DFT results

Formula	Space group	Theory	Calculated lowest direct bandgap [eV]
trigonal Cd3Mg3Se2Te4	P3m1	HSE06	1.760